DFT results

reaction Co(tmeda)(C2H4)* → Co(C2H4)* + tmeda* on Co(0001), tmeda: tetramethylethylenediamine | r2SCAN+rVV10//rev-vdW-DF2 (remark: this method puts whole depositions too far uphill; its magnetic state may differ from rev-vdW-DF2's) | reaction energy at infinite separation of the adsorbed species 0.18 eV